Relaxed structures from a DFT study of Ge on As's site at the B core of the 30° Shockley partial in BAs (F-43m)

They can include metastable forms and reference structures, such as a clean host or a free molecule. Learned potentials proposed many of the starting structures, and made any amorphous part.

The defect in the dipole's cell (As287B288Ge, net moment 1 μB), relaxed in r2SCAN:
576
Lattice="18.0959 -16.6167 0.8433 17.1672 16.6167 -0.6945 0 0 13.5337" pbc="T T T"
As 10.552 7.952 -0.268
B 12.527 8.639 -0.171
B 24.258 8.636 -0.209
As 12.541 10.726 -0.153
B 14.579 3.107 -0.056
As 14.527 5.179 -0.114
As 20.399 5.177 -0.091
B 16.483 5.867 -0.092
B 22.338 5.873 -0.135
As 16.463 7.939 -0.106
As 22.318 7.935 -0.146
B 18.419 8.625 -0.101
As 18.423 10.696 -0.078
B 14.519 11.404 -0.09
B 20.376 11.382 -0.097
As 18.51 2.413 -0.018
B 20.445 3.108 -0.044
As 14.565 13.482 -0.022
As 20.401 13.453 -0.042
B 16.542 14.17 0.004
As 16.663 -0.352 0.089
B 12.799 0.334 0.078
B 18.594 0.341 0.069
B 22.656 -2.41 0.225
As 10.906 -0.386 0.152
B 10.939 -2.471 0.257
As 24.704 -5.861 0.378
B 9.051 -5.303 0.403
As 9.052 -3.282 0.398
As 26.68 -3.034 0.418
As 7.09 -5.938 0.499
B 26.67 -5.139 0.467
B 5.175 -2.474 0.608
B 28.674 -2.377 0.735
As 5.226 -0.372 0.741
B 3.343 0.352 0.826
As 34.771 -0.353 0.968
B 32.853 0.357 1.015
As 3.545 2.435 1.007
Ge 28.847 -0.305 1.137
B 5.551 3.112 1.082
As 5.594 5.191 1.157
B 29.12 3.183 1.297
As 29.142 5.232 1.329
B 7.58 5.856 1.32
B 25.254 5.909 1.447
B 9.565 8.663 1.389
As 9.648 2.366 1.499
As 27.193 2.502 1.495
As 11.564 5.172 1.495
As 23.323 5.191 1.544
As 13.515 7.948 1.537
As 25.24 7.957 1.453
As 21.437 2.419 1.648
B 11.608 3.092 1.564
B 23.363 3.124 1.587
As 17.47 5.175 1.61
B 13.529 5.868 1.557
B 19.418 5.864 1.6
As 19.396 7.932 1.587
B 15.481 8.633 1.58
B 21.343 8.62 1.558
As 15.491 10.71 1.604
As 21.341 10.682 1.576
B 17.455 11.395 1.623
As 8.094 -0.564 1.748
B 21.534 0.347 1.732
As 15.576 2.413 1.662
B 17.52 3.104 1.66
As 17.495 13.469 1.684
B 19.455 14.162 1.676
B 17.749 -13.472 1.845
As 13.748 -0.36 1.804
As 19.601 -0.349 1.763
As 25.405 -0.299 1.764
B 9.904 0.314 1.81
B 15.678 0.342 1.771
As 15.791 -14.169 1.857
As 17.798 -11.4 1.908
B 19.76 -10.712 1.924
B 15.866 -7.943 1.947
As 15.85 -5.876 1.935
B 17.797 -5.184 1.923
As 17.752 -3.113 1.874
B 13.838 -2.432 1.887
B 19.697 -2.421 1.871
B 13.916 -10.697 1.96
As 13.92 -8.635 1.979
As 19.778 -8.637 1.95
B 21.742 -7.95 1.992
As 21.736 -5.872 1.974
B 11.945 -5.211 1.992
B 23.697 -5.176 2.035
As 11.914 -3.143 1.951
As 23.666 -3.096 1.966
B 25.616 -2.363 2.02
As 25.693 -8.661 2.138
B 10.023 -7.981 2.08
As 10.015 -5.932 2.087
B 8.069 -2.57 2.079
As 27.674 -5.852 2.204
B 6.117 -5.255 2.214
B 27.172 0.55 2.213
As 6.129 -3.202 2.25
B 29.658 -5.182 2.368
As 29.693 -3.09 2.431
B 6.346 0.317 2.411
B 31.698 -2.429 2.517
As 2.383 -0.36 2.5
B 0.465 0.352 2.547
As 31.883 -0.344 2.685
B 30.012 0.388 2.795
As 6.555 2.386 2.767
As 30.084 2.462 2.945
B 28.17 5.922 3.04
B 8.577 3.029 3.094
B 26.213 3.281 3.145
As 8.578 5.139 3.057
As 26.21 5.286 3.135
As 10.552 7.954 3.115
B 10.554 5.855 3.15
B 22.345 5.872 3.247
As 22.321 7.934 3.237
B 12.526 8.642 3.213
B 24.266 8.625 3.173
As 12.539 10.732 3.232
As 12.62 2.403 3.305
As 24.33 2.452 3.282
B 14.574 3.104 3.329
B 20.452 3.106 3.337
As 14.524 5.178 3.269
As 20.404 5.175 3.291
B 16.481 5.866 3.291
As 16.463 7.939 3.276
B 18.42 8.626 3.282
As 18.426 10.698 3.303
B 14.516 11.405 3.297
B 20.382 11.385 3.285
As 20.415 13.458 3.337
B 18.615 0.342 3.447
B 24.358 0.362 3.4
As 18.516 2.413 3.363
As 14.559 13.483 3.366
B 16.535 14.17 3.392
As 18.702 -14.175 3.525
B 20.678 -13.476 3.549
As 16.681 -0.351 3.468
As 22.475 -0.34 3.463
B 12.741 0.333 3.482
B 14.849 -13.455 3.576
As 14.883 -11.391 3.633
As 20.733 -11.403 3.617
B 16.832 -10.702 3.611
As 16.843 -8.633 3.634
B 18.796 -7.945 3.638
As 18.783 -5.874 3.625
B 14.869 -5.189 3.627
B 20.737 -5.185 3.646
As 14.827 -3.121 3.581
As 20.693 -3.114 3.59
B 10.926 -2.459 3.644
B 16.763 -2.422 3.554
B 22.64 -2.409 3.612
As 10.809 -0.393 3.557
B 22.709 -10.723 3.679
As 11.004 -8.651 3.748
As 22.732 -8.639 3.7
B 12.944 -7.95 3.682
As 12.931 -5.889 3.672
B 24.706 -7.951 3.796
As 24.712 -5.854 3.761
B 9.027 -5.239 3.792
B 26.687 -5.134 3.85
As 9.014 -3.172 3.79
As 26.701 -3.027 3.795
As 7.088 -5.934 3.883
B 5.204 -2.479 3.988
B 27.218 0.569 4.028
B 28.734 -2.38 4.127
As 5.341 -0.391 4.099
B 3.414 0.343 4.18
As 34.746 -0.353 4.373
As 28.986 -0.308 4.422
B 32.823 0.358 4.427
As 3.559 2.429 4.381
B 5.558 3.106 4.454
As 5.598 5.188 4.535
As 27.213 2.518 4.731
B 29.133 3.202 4.654
As 29.145 5.242 4.704
B 7.582 5.854 4.701
B 9.565 8.664 4.773
As 9.622 2.356 4.889
B 11.595 3.083 4.949
As 11.558 5.166 4.879
As 23.32 5.193 4.936
B 13.526 5.864 4.94
B 25.251 5.913 4.859
As 13.514 7.945 4.919
As 25.239 7.96 4.856
B 21.341 8.618 4.94
As 25.519 -0.28 5.024
As 15.579 2.413 5.042
As 21.432 2.42 5.04
B 17.522 3.105 5.042
B 23.357 3.127 4.977
As 17.471 5.175 4.992
B 19.418 5.864 4.981
As 19.395 7.931 4.969
B 15.481 8.63 4.963
As 15.494 10.706 4.985
As 21.337 10.679 4.96
B 17.458 11.393 5.004
B 15.689 0.342 5.141
B 21.512 0.347 5.142
As 17.501 13.467 5.063
B 19.462 14.162 5.053
As 15.785 -14.171 5.249
B 17.745 -13.471 5.234
As 13.766 -0.36 5.168
As 19.588 -0.349 5.166
B 9.797 0.301 5.247
As 17.796 -11.399 5.293
B 13.918 -10.692 5.341
B 19.759 -10.709 5.31
As 19.779 -8.634 5.334
B 15.866 -7.942 5.331
As 15.85 -5.875 5.32
B 17.795 -5.184 5.308
As 11.917 -3.144 5.327
As 17.75 -3.114 5.26
As 23.68 -3.082 5.344
B 13.842 -2.432 5.265
B 19.693 -2.421 5.258
As 13.922 -8.632 5.362
B 21.744 -7.946 5.376
As 21.74 -5.867 5.357
B 11.947 -5.211 5.37
B 23.706 -5.166 5.416
B 25.644 -2.345 5.386
As 25.694 -8.661 5.521
B 10.023 -7.982 5.454
As 10.017 -5.934 5.451
B 8.043 -2.564 5.547
As 27.673 -5.85 5.591
B 6.112 -5.261 5.602
As 6.115 -3.211 5.65
B 29.656 -5.183 5.76
As 29.69 -3.097 5.838
B 31.688 -2.43 5.912
As 8.034 -0.559 5.911
As 2.414 -0.361 5.859
B 6.233 0.335 5.851
B 0.496 0.352 5.911
As 31.806 -0.338 6.106
B 29.855 0.384 6.204
As 6.529 2.397 6.162
As 30.032 2.465 6.324
As 8.573 5.141 6.443
B 28.174 5.913 6.423
B 8.567 3.034 6.481
B 26.27 3.12 6.519
As 26.242 5.201 6.515
B 10.552 5.854 6.534
As 10.553 7.951 6.498
B 22.338 5.874 6.632
As 22.318 7.935 6.621
B 12.528 8.637 6.595
B 24.258 8.636 6.558
As 12.544 10.722 6.614
B 24.509 0.379 6.747
As 12.63 2.404 6.685
As 18.51 2.413 6.749
As 24.349 2.44 6.659
B 14.579 3.106 6.71
B 20.445 3.109 6.723
As 14.527 5.179 6.652
As 20.399 5.177 6.675
B 16.483 5.866 6.674
As 16.464 7.939 6.66
B 18.42 8.625 6.666
As 18.423 10.696 6.688
B 14.522 11.4 6.677
B 20.376 11.382 6.67
As 14.57 13.476 6.744
As 20.401 13.453 6.724
As 22.557 -0.338 6.824
B 12.8 0.334 6.845
B 18.593 0.342 6.836
B 16.546 14.168 6.77
As 18.712 -14.175 6.904
B 20.686 -13.478 6.927
B 16.757 -2.423 6.938
As 10.906 -0.386 6.919
As 16.663 -0.351 6.856
B 14.825 -13.469 6.964
As 14.872 -11.397 7.017
As 20.736 -11.404 6.997
B 16.826 -10.708 6.995
As 16.841 -8.636 7.018
B 18.796 -7.945 7.021
As 18.785 -5.873 7.008
B 14.864 -5.189 7.011
B 20.741 -5.182 7.029
As 14.822 -3.12 6.965
As 20.701 -3.108 6.971
B 10.939 -2.471 7.024
B 22.655 -2.408 6.992
B 22.712 -10.726 7.06
As 10.998 -8.649 7.133
As 22.733 -8.641 7.082
B 12.941 -7.952 7.066
As 12.925 -5.889 7.057
As 24.71 -5.853 7.145
B 24.706 -7.951 7.179
B 9.051 -5.303 7.17
B 26.682 -5.13 7.236
As 9.053 -3.282 7.164
As 26.686 -3.017 7.187
As 7.09 -5.938 7.266
B 5.175 -2.475 7.374
B 28.707 -2.373 7.535
As 5.226 -0.372 7.506
B 3.344 0.352 7.592
As 34.776 -0.354 7.734
B 32.862 0.354 7.78
As 3.546 2.435 7.773
B 5.551 3.112 7.849
As 28.855 -0.296 7.923
As 5.594 5.191 7.923
B 29.116 3.185 8.067
As 29.14 5.233 8.095
B 7.58 5.855 8.086
B 25.253 5.912 8.216
As 25.239 7.959 8.221
B 9.566 8.661 8.155
As 9.648 2.365 8.266
As 27.183 2.521 8.259
B 11.608 3.092 8.331
As 11.564 5.171 8.261
As 23.322 5.192 8.311
B 13.529 5.867 8.323
As 13.516 7.945 8.304
B 15.482 8.631 8.347
B 21.343 8.62 8.325
As 21.34 10.682 8.343
As 15.576 2.413 8.429
As 21.436 2.42 8.416
B 17.52 3.105 8.427
B 23.362 3.126 8.355
As 17.47 5.175 8.377
B 19.418 5.864 8.367
As 19.395 7.932 8.354
As 15.493 10.707 8.371
B 17.457 11.393 8.39
B 19.456 14.162 8.443
As 8.094 -0.564 8.514
As 19.601 -0.349 8.531
As 25.399 -0.296 8.525
B 15.678 0.342 8.539
B 21.533 0.348 8.5
As 17.497 13.467 8.451
As 15.793 -14.172 8.622
B 17.75 -13.472 8.611
As 17.752 -3.113 8.641
B 19.696 -2.421 8.638
As 13.748 -0.36 8.571
B 9.904 0.313 8.577
As 17.798 -11.401 8.675
B 13.914 -10.697 8.728
B 19.76 -10.712 8.691
As 13.92 -8.635 8.746
As 19.779 -8.637 8.717
B 15.865 -7.944 8.714
As 15.85 -5.876 8.702
As 21.737 -5.871 8.741
B 17.796 -5.184 8.69
As 11.914 -3.143 8.718
As 23.667 -3.093 8.733
B 13.838 -2.432 8.654
B 10.023 -7.98 8.849
B 21.743 -7.95 8.759
B 11.945 -5.21 8.759
B 23.699 -5.173 8.802
B 8.069 -2.57 8.846
B 25.62 -2.359 8.789
As 25.694 -8.661 8.905
As 10.015 -5.931 8.854
B 27.17 0.567 8.945
As 27.677 -5.854 8.972
B 6.117 -5.255 8.982
As 6.128 -3.203 9.017
B 29.664 -5.193 9.137
As 29.706 -3.112 9.212
B 6.346 0.316 9.177
B 31.71 -2.44 9.286
As 2.386 -0.361 9.266
B 0.471 0.35 9.313
As 31.908 -0.354 9.456
B 30.03 0.346 9.539
As 6.554 2.385 9.534
As 30.083 2.449 9.699
As 8.578 5.138 9.824
B 28.17 5.921 9.808
B 8.577 3.029 9.86
B 26.212 3.282 9.913
As 26.209 5.287 9.905
B 10.554 5.853 9.917
As 10.552 7.952 9.882
B 24.266 8.626 9.942
As 14.524 5.177 10.037
B 22.344 5.872 10.015
As 16.463 7.939 10.044
As 22.321 7.935 10.004
B 12.527 8.637 9.979
B 18.42 8.626 10.049
As 12.541 10.722 10
As 12.62 2.403 10.072
As 18.516 2.414 10.131
As 24.329 2.455 10.051
B 14.573 3.104 10.096
B 20.452 3.107 10.106
As 20.404 5.176 10.059
B 16.481 5.866 10.059
As 18.426 10.698 10.071
B 14.518 11.4 10.065
B 20.382 11.385 10.053
As 14.561 13.477 10.137
As 20.415 13.458 10.105
As 16.681 -0.35 10.236
As 22.479 -0.339 10.23
B 12.741 0.333 10.249
B 18.615 0.342 10.215
B 24.366 0.365 10.166
B 16.537 14.168 10.16
As 18.703 -14.176 10.291
B 14.849 -13.465 10.342
B 20.678 -13.477 10.316
As 14.827 -3.121 10.348
B 16.762 -2.422 10.321
As 10.809 -0.393 10.324
As 14.881 -11.396 10.398
As 20.733 -11.404 10.384
B 16.83 -10.706 10.377
B 22.709 -10.723 10.446
As 16.842 -8.635 10.401
B 12.944 -7.95 10.449
B 18.796 -7.946 10.404
As 12.931 -5.889 10.439
As 18.783 -5.874 10.391
B 14.869 -5.189 10.394
B 20.737 -5.185 10.412
As 20.694 -3.113 10.356
B 10.926 -2.459 10.411
B 22.641 -2.409 10.379
As 11.005 -8.652 10.516
As 22.732 -8.64 10.467
As 24.711 -5.856 10.528
B 24.706 -7.952 10.562
B 9.027 -5.239 10.559
B 26.687 -5.138 10.616
As 9.014 -3.172 10.557
As 26.702 -3.032 10.564
As 7.088 -5.934 10.651
B 5.205 -2.479 10.755
B 27.236 0.559 10.771
B 28.737 -2.391 10.893
As 5.341 -0.391 10.866
B 3.414 0.342 10.948
As 34.755 -0.355 11.14
As 3.559 2.429 11.148
As 29.002 -0.32 11.183
B 32.838 0.351 11.192
B 5.557 3.105 11.221
As 5.598 5.187 11.301
B 29.138 3.188 11.418
As 27.219 2.507 11.493
As 29.148 5.234 11.469
B 7.582 5.853 11.467
B 9.563 8.661 11.54
As 11.558 5.166 11.646
B 25.253 5.911 11.628
As 25.24 7.959 11.624
As 9.622 2.356 11.656
B 11.595 3.083 11.717
B 23.358 3.127 11.746
As 23.321 5.193 11.704
B 13.526 5.864 11.708
B 19.418 5.864 11.749
As 13.514 7.944 11.688
As 19.395 7.931 11.737
B 15.481 8.629 11.731
B 21.341 8.618 11.708
As 21.337 10.679 11.728
As 25.532 -0.286 11.788
As 15.579 2.414 11.809
As 21.433 2.419 11.808
B 17.522 3.105 11.809
As 17.471 5.175 11.759
As 15.493 10.706 11.754
B 17.458 11.393 11.772
As 17.501 13.467 11.831
B 19.462 14.161 11.821
As 13.765 -0.36 11.935
As 19.591 -0.35 11.933
B 15.689 0.342 11.908
B 21.516 0.347 11.909
As 15.787 -14.173 12.014
B 17.746 -13.472 12
As 17.75 -3.114 12.027
B 13.842 -2.432 12.032
B 19.694 -2.421 12.025
B 9.797 0.301 12.014
As 17.796 -11.4 12.06
B 13.919 -10.695 12.107
B 19.758 -10.71 12.076
As 13.922 -8.634 12.129
As 19.778 -8.635 12.101
B 15.866 -7.943 12.098
B 21.744 -7.947 12.143
As 15.85 -5.876 12.087
As 21.739 -5.868 12.123
B 11.947 -5.211 12.137
B 17.796 -5.184 12.075
As 11.917 -3.144 12.094
As 23.679 -3.084 12.11
B 10.024 -7.983 12.221
As 10.017 -5.934 12.218
B 23.704 -5.169 12.183
B 25.644 -2.353 12.154
As 25.693 -8.663 12.288
B 8.042 -2.563 12.314
As 27.671 -5.854 12.358
B 6.112 -5.261 12.369
As 6.115 -3.211 12.417
B 29.655 -5.19 12.521
As 29.683 -3.107 12.61
As 2.414 -0.361 12.628
B 6.233 0.335 12.618
B 31.683 -2.429 12.677
As 8.034 -0.559 12.678
B 0.496 0.351 12.679
As 31.811 -0.335 12.862
As 6.528 2.397 12.929
B 29.872 0.377 12.965
As 30.041 2.457 13.093
B 8.567 3.034 13.248
As 8.573 5.141 13.21
B 28.176 5.907 13.189
B 26.277 3.107 13.286
As 26.246 5.193 13.282
B 10.552 5.854 13.301
As 24.354 2.435 13.426
B 24.52 0.376 13.515
As 12.629 2.404 13.452
As 22.563 -0.34 13.591
As 18.712 -14.175 13.671
B 14.825 -13.467 13.728
B 20.685 -13.479 13.694
As 14.822 -3.12 13.732
As 20.701 -3.108 13.737
B 16.757 -2.423 13.705
As 14.875 -11.397 13.783
As 20.735 -11.406 13.764
B 16.827 -10.707 13.762
B 22.711 -10.728 13.827
As 16.842 -8.635 13.785
As 22.731 -8.644 13.849
B 12.941 -7.954 13.833
B 18.796 -7.945 13.788
As 12.925 -5.89 13.823
As 18.786 -5.872 13.775
B 14.864 -5.19 13.778
B 20.742 -5.182 13.795
As 10.999 -8.653 13.898
B 24.702 -7.956 13.945
